Calculated properties

Within r2SCAN, an O atom (neighbours Ga at 1.85 Å (which has 4 O), Ga at 2.02 Å (4 O), Ga at 2.06 Å (5 O), Ga at 2.13 Å (6 O)) in amorphous gallium-zinc oxide (5:1 Ga:Zn) (defect-free, quenched sample 8) (remark: not checked against measurements; a learned potential made the glass) is found to have an O 1s XPS binding energy shift (initial-state approximation) referenced to the mean of all O sites in the defect-free film of 0.58 eV.
Within r2SCAN on HSE06 geometries, the Mn_La defect in A-lanthanum sesquioxide (charge 0, spin 2, about C1 symmetry, nucleus: La with 7 O at 2.34 to 2.98 Å, 3.91 Å from the atom with the most spin) (remark: hardly checked against measurements for such a metal; the isotropic part lacks core polarization) is found to have an A_iso(¹³⁹La) of 4.35 MHz and an anisotropic ¹³⁹La hyperfine coupling constant b (A∥ = a + 2b) of 0.37 MHz.
MgZnO₂(Pmc21):Nb_Mg 12.5%, 2.6×10²¹ cm⁻³ (ordered alloy, periodic array of neutral dopants, at the undoped r2SCAN lattice, no spin-orbit coupling) was studied in TASK on r2SCAN geometries (remark: the same calculation in HSE06 missed its lab check), where its optical effective mass along a of the undoped host in the rigid-band approximation at the same electron concentration equals 0.585 m₀, its electron optical effective mass along b from the rigid bands of the pristine host at equal carrier density equals 0.621 m₀ and its c-axis optical effective mass of the undoped host at the same electron density in the rigid-band approximation equals 0.593 m₀.
the elementary step SiHCl₃(ads) → SiHCl₂(ads) + Cl(ads) on CsCl-structured RuSi(110) terminated by both Ru and Si, at PF₃ precoverage of 3.1 nm⁻² (0.97 nm² cell) was studied in r2SCAN+rVV10//rev-vdW-DF2 (remark: the same calculation in rev-vdW-DF2 missed its lab check on clean surfaces' barriers; the path may rise further; only an estimate, as no saddle converged), where its transition-state energy relative to the adsorbed reactant equals 0.38 eV, its reverse E_a relative to isolated adsorbed products equals 1.15 eV and its apparent activation barrier, referenced to the gas-phase reactant equals -0.13 eV.
Cl at a subsurface interstitial site of the C54-phase TiSi₂(131) surface terminated by both Si and Ti (axes a < b < c, 1.4 Cl atoms/nm², most stable site 2.15 to 4.3 Å deep) was studied in rev-vdW-DF2 (remark: a host atom moved far off its site; metastable, as a structure with a displaced host atom lies over 1 eV lower), where its vertical position of Cl above the clean surface's outermost atoms equals -3.53 Å, its distance from the chlorine atom to its nearest titanium neighbor equals 2.27 Å, its distance from the chlorine atom to its nearest silicon neighbor equals 2.34 Å and its Bader net atomic charge Q(Cl) equals -0.88 e.
The V_O-F_O complex in alpha-quartz silicon(IV) oxide [P3₂21] (net spin 1 μB at charge 0 and 0 μB at charge -1, in a metastable form at charge -1) was studied in HISS, where its mass-weighted atomic displacement between the relaxed 0 and -1 charge states equals 2.66 amu^½ Å and its max. atomic displacement, 0/-1 equals 0.34 Å.
CoCp(CO)2 adsorbed on Si-terminated CoSi2(111) precovered with 6.1 I per nm² (1.49 nm² cell) was studied in r2SCAN+rVV10//rev-vdW-DF2 (remark: the same calculation in rev-vdW-DF2 missed its lab check on clean surfaces; the search may have missed a lower arrangement of the layer), where its E_ad (negative = bound) equals -0.59 eV.
Within RPBE//rev-vdW-DF2, the reaction Rh(C2H4)2(acac)* → Rh(C2H4)2* + acac* on Rh(111) precovered with 5.1 C2H5 per nm² (1.57 nm² cell, acac: acetylacetonate) (remark: DFT didn't follow the whole path) is found to have an apparent activation barrier, referenced to the gas-phase reactant of 4.42 eV.
Within DD-r2SCAN + one-dimensional multiphonon theory with HSE06 coupling, interstitial Ta in wurtzite GaN [P63mc] (net spin 0 μB at charge +3 and 1 μB at charge +2) (remark: the same atoms are lower as another defect; from an extrapolated curve; other routes probably dominate; depends on where the coupling is taken; such values missed their lab check badly, and real capture can be far faster) is found to have an electron capture cross section by direct multiphonon emission at room temperature for the defect in charge state +3 of 1.8e-18 cm².
Within RPBE//r2SCAN+rVV10, the reaction Br* + H* → HBr(g) (recombinative desorption) at two neighbouring top atoms (Si-Br and Si-H) on otherwise H-terminated Si(111) (1.15 nm² cell) (remark: r2SCAN+rVV10 missed its lab check on barriers; the products lie above the transition state; the saddle covers only part of the step) is found to have a reaction barrier of 2.76 eV and a largest energy rise from any state to any later state along the reaction coordinate, including product desorption of 2.88 eV.
antipolar orthorhombic (Pbca) HfO₂ co-doped with 3.12 cat.% Ca and 3.12 cat.% Mo (stress-free, one quasi-random Hf30CaMoO64 cell) was studied in HSE06 on r2SCAN+rVV10 geometries (remark: not checked against measurements), where its computed band gap (counting any defect levels) equals 3.08 eV.
Within r2SCAN+rVV10, a shorted capacitor of wurtzite Al0.67Sc0.33N (0001) between Ti-ended TiN(111) electrodes (8 cation planes thick, ordered alloy with zigzag chains of the rarer cation, rock-salt TiN strained to fit the film, abrupt single-domain model, with Pt in place of the metal of the electrode's first plane at its top interface, polarized toward the top interface, planes counted from the interface that the polarization points away from) (remark: not checked against measurements; the electrode is strained by up to 5.6%; an electrode reconstructed) is found to have a Bader charge averaged over the cations in cation plane 1 of 2.15 e, a Bader charge averaged over the cations in cation plane 2 of 2.23 e, a Bader charge averaged over the cations in cation plane 3 of 2.23 e, a Bader charge averaged over the cations in cation plane 4 of 2.22 e, a Bader charge averaged over the cations in cation plane 5 of 2.22 e and a Bader charge averaged over the cations in cation plane 6 of 2.23 e.
an excess In atom in non-crystalline CaMgSi₂O₆ (mean over cells' lowest sites) was studied in r2SCAN+rVV10 on r2SCAN geometries (remark: not checked against measurements; a learned potential made the glass), where its ε(+3/+1) − E_v equals 2.05 eV and its ε(+1/0) − E_v equals 4.11 eV.
Within HSE06 ΔSCF on r2SCAN geometries, the nearest metal to an H on metal at an O vacancy holding one H (charge -1; with two electrons trapped on metals) in amorphous indium-zinc oxide (1:2 In:Zn) (remark: not checked against measurements; a learned potential made the glass; without the cell's charged background, about 0.2 eV higher per unit of positive charge; most sites may ionize in a larger cell; some sites include a lasting rearrangement of the glass; most sites are probably less stable than at charge +1) is found to have a Zn 2p BE shift vs. the defect-free film's Zn mean (average of 23 Zn sites) of 0.10 eV, a minimum Zn 2p core-level shift (CLS) across 23 Zn sites, referenced to the mean Zn binding energy in the defect-free film of -0.37 eV, a XPS binding-energy shift of Zn 2p from the zinc average in the defect-free film (highest value among 23 sites where the probed atom is Zn) of 0.48 eV, an average Zn 2p BE shift for the 17 sites with 3 O and 1 H nearest neighbors (vs. the Zn mean in the defect-free film) of 0.16 eV and an average Zn 2p BE shift for the 6 sites with 4 O and 1 H nearest neighbors (vs. the Zn mean in the defect-free film) of -0.07 eV.
Within rev-vdW-DF2 on r2SCAN+rVV10 geometries, the reaction B-N + H2S → B-SH + H-N of one molecule with one B-N bond in amorphous sp²-BN (at one 1.41 Å bond picked for a low transition state, with the attacked B bonded to 3 N, and the leaving N to 3 B at angles of 112° and 123° to the bond) (remark: not checked against measurements; the glass is a bond-switching model) is found to have an encounter complex energy relative to the infinitely separated molecule and glass of -0.49 eV.
Within RPBE on r2SCAN geometries, vacancy-assisted In migration in ZrC (zirconium(IV) carbide) [Fm3̄m] (on Zr's site, paired with a vacancy of Zr) (remark: not checked against measurements; a lower path may be missing; activation energies built on it missed their lab check) is found to have a barrier to long-range 3D migration of 4.92 eV and a highest saddle-point energy for solute jumps, relative to the most stable solute–vacancy pair of 4.77 eV.
Within RPBE//r2SCAN+rVV10, the ligand transfer F* + Ga(NMe2)3 → NMe2* + GaF(NMe2)2, which hands NMe2 to a top Zr atom (originally bonded to 6 F) on β-ZrF₄ (100) surface (1.54 nm² cell) (remark: not checked against measurements) is found to have an energy of the most strongly bound state found relative to the separated reactants of 0.09 eV and a ΔE_reaction, most strongly bound state found to noninteracting products of 0.13 eV.
Within r2SCAN+rVV10, the etch step (*N)2SiF2 + HF(g) + H2O(g) → (*N)SiF3 + *NH + H2O(g) (HF breaking the Si-N back bond, with H2O as the proton's relay; once the site has reacted with 1 HF) on (101̄0)-oriented β-Si₃N₄ covered by NH₂ and NH species at respective areal densities of 4.5 and 4.5 per nm² (1.32 nm² cell) (remark: charges from the smooth valence density) is found to have a transition-state Bader charge q of the reacting nitrogen atom of -2.06 e, a transition-state Bader charge q of the reacting silicon atom of 3.17 e, a transition-state Bader charge q of the reacting fluorine atom of -0.80 e and a transition-state Bader charge q of the reacting oxygen atom of -1.32 e.
Within r2SCAN, a Ga atom (bonded to 4 O; 3.96 Å from the defect) at an O vacancy (charge +2; the missing O was bonded to 2 Ga and 1 Zn; nearest metals Ga at 1.9 Å, Zn at 2.3 Å, Ga at 2.6 Å, Zn at 3.2 Å and Zn at 3.2 Å) in amorphous phase of In-Ga-Zn-O with 1:2:1 cation stoichiometry (remark: such values missed their lab check; a learned potential made the glass) is found to have a NQCC C_Q for Ga-71 of -19.7 MHz and an EFG asymmetry parameter η of 0.69.
the cleavage of the Ge–Ge bond in Ge(OH)F₂-GeH₃ (Ge cluster model) by HF in aqueous solution (3 further explicit waters, etchant at 1 mol/L, an alternative to the lowest path found, associative path) was studied in r2SCAN-D4/SMD//B3LYP-D4 (remark: this method missed its lab check; ωB97M-V's barriers for Ge and SiGe are far above those from measured etch rates), where its Δ‡G at 25 °C (greatest increase from the reactants or any preceding local minimum) equals 177.6 kJ mol⁻¹.
a shorted capacitor of wurtzite Al0.67Sc0.33N (0001) between W(110) electrodes (8 cation planes thick, ordered alloy with zigzag chains of the rarer cation, bcc W strained to fit the film, abrupt single-domain model, with 1/3 N added for each outermost cation at its top interface, polarized toward the top interface, at the interface that the polarization points away from) was studied in r2SCAN+rVV10 (remark: not checked against measurements), where its interfacial separation (outermost film cations to first electrode plane) equals 2.57 Å, its corrugation of the electrode plane nearest the film equals 0.25 Å, its electrode Bader charge (half nearest the interface) equals 3.35 e/nm², its average Bader charge of the film's outermost N atoms equals -2.01 e and its greatest out-of-plane protrusion of the film's N atoms past its interfacial cation layer equals 0.91 Å.
gaseous Co(phen)(acac)2 (from the crystal with space group Pbcn, 4 formula units per primitive cell) was studied in rev-vdW-DF2, where its dipole moment magnitude equals 3.82 D, its average Co–O bond length equals 2.024 Å and its average Co–N bond length equals 2.081 Å.
Within HSE06, the Hᵢ-Sr_Hf complex in ferroelectric orthorhombic hafnium(IV) oxide (charge 0, spin 1/2, about C1 symmetry, nucleus: Hf with 7 O at 2.01 to 2.27 Å, 3.99 Å from the atom with the most spin) (remark: this charge is never the stable one; the electron may be partly the host's own; the isotropic part lacks core polarization) is found to have a ¹⁷⁷Hf isotropic hyperfine parameter a_iso of 19.8 MHz and a ¹⁷⁷Hf dipolar HFC A_dip (A∥ = A_iso + 2A_dip) of 4.78 MHz.
A C atom (bonded to 2 H, C and Zn, and to Ni of the surface) of intact adsorbed ZnEt2 on bare NiSi(010), in the setting Pnma, whose b is the shortest axis (coverage 0.44 per nm²) was studied in r2SCAN ΔSCF on r2SCAN+rVV10 geometries (remark: its lab check passed, but had no case like this; the thin slab distorts; the surface is metastable, as it has a lower form; at best metastable, as a reacted form is lower), where its BE(C 1s) relative to the Fermi edge with single-line experimental calibration equals 283.49 eV.
Within HSE06, an N dangling bond back-bonded to two Si with F added, near the interface of Si₃N₄ with the polar faces of Al₀.₂₅Ga₀.₇₅N (4.6 Å into the amorphous Si3N4 from interface 2, the N face, (000-1), of Al0.25Ga0.75N against Si3N4) (remark: one site in one model; the defect moves or rebonds away from this site; this method missed its lab check) is found to have an isotropic 14N hyperfine parameter at the most spin-polarized atom in charge state +1 of 28.1 MHz.
An In atom (bonded to 3 Cl, and to 3 Cu of the surface) of intact adsorbed InCl3 on clean Cu(111) (coverage 1.14 per nm²) was studied in r2SCAN ΔSCF on r2SCAN+rVV10 geometries (remark: not checked against measurements; at best metastable, as a reacted form is lower), where its XPS chemical shift of In 3d5/2 vs. In bonded to 3 Cl in InCl₃(g) (adsorbate-free surface work function added) equals -4.09 eV, its initial-state In 3d5/2 binding energy shift (vs. In bound to 3 Cl in gaseous InCl₃, work function of the adsorbate-free surface added) equals -0.95 eV and its final-state (FS) term of the In 3d5/2 CLS (ref. In bound to 3 Cl in InCl₃ gas, adsorbate-free surface WF added) equals -3.14 eV.
An O atom (bonded to 3 In; 2.43 Å from the defect) at an O vacancy with one H 2.6 Å away (charge -1; as H on metal; the missing O was bonded to 3 In; the metals nearest to the vacant site are In at 1.6 Å, In at 2.2 Å, In at 2.5 Å, In at 2.8 Å and Ga at 3.0 Å) in amorphous indium-gallium oxide (3:1 In:Ga) was studied in r2SCAN (remark: not checked against measurements; a learned potential made the glass; it may ionize in a larger cell; metals trap two of the electrons, and in HSE06 such forms are almost never as stable as charge +1; without the cell's charged background, about 0.2 eV higher per unit of positive charge; with the core hole its sign may differ), where its O 1s XPS binding energy shift (initial-state approximation) referenced to the mean of all O sites in the defect-free film equals -0.70 eV and its O 1s BE shift (initial state only, same atom, defective minus pristine) equals -0.25 eV.
An ordered monolayer of the sulfonic acid C4H10O3S (R-SO3H → RSO3* + ½ H2, R = butyl) on clean Ni(111) (3.21 molecules per nm², 1 per cell) was studied in rev-vdW-DF2 (remark: this kind of calculation missed its lab check; such changes were mostly too negative), where its work function change upon coating equals -0.08 eV.
Within r2SCAN, the La_Sn defect in rutile tin(IV) oxide [P4₂/mnm] (charge -1) is found to have a La off-centering distance d_off of 0.16 Å.
A Zn atom (bonded to 4 O and 1 H; to 4 O without the defect; 1.83 Å from the defect) at interstitial H (charge -1; as H on metal; nearest metals Zn at 1.7 Å, Zn at 1.8 Å, In at 3.0 Å, Ga at 3.0 Å and In at 3.2 Å) in amorphous In-Ga-Zn oxide (In:Ga:Zn = 2:1:2) was studied in r2SCAN (remark: not checked against measurements; a learned potential made the glass; usually not the lowest form at this charge; without the cell's charged background, about 0.2 eV higher per unit of positive charge; with the core hole its sign may differ), where its Zn 1s XPS binding energy shift (initial-state approximation) referenced to the mean of all Zn sites in the defect-free film equals 0.33 eV and its Zn 1s BE shift (initial state only, same atom, defective minus pristine) equals 0.17 eV.
Within HISS, an O vacancy with added H near the interface of Al2O3 on As-terminated In0.5Ga0.5As(001) (1.0 Å into the amorphous Al2O3 from interface 1, the upper As-terminated (001) face of In0.5Ga0.5As against Al2O3) (remark: one site in one model; includes a wider rearrangement of the stack; not checked against measurements) is found to have a passivation energy ΔE_pass w.r.t. molecular H₂ at E_F − E_VBM = E_g/2 in In₀.₅Ga₀.₅As (< 0 if exothermic) of 0.90 eV.
Within PBEsol on HSE06 geometries, the Zn_Al-C_Al complex in α-aluminum(III) oxide (charge +1, spin 1/2, about C1 symmetry, nucleus: Zn with 5 O at 1.93 to 2.14 Å, part of the defect, 1.94 Å from the atom with the most spin) (remark: the isotropic part lacks core polarization) is found to have an isotropic hyperfine coupling constant of ⁶⁷Zn of -19.9 MHz and a Zn-67 anisotropic HFCC A_dip (A∥ = A_iso + 2A_dip) of 7.69 MHz.